Simulation summary

Task: estimate the GGA-PBE result for FePCl in Pmn2_1, #31 (remark: doubtful).
Answer: me* 1.57 m₀